DFT results

Within optB88-vdW, silver sulfide bromide (Ag<sub>3</sub>SBr) in Fmm2 (remark: doubtful: it includes the strain energy of another functional's geometry) is found to have a ΔE (vs. R3 phase) of 7.59 meV atom⁻¹.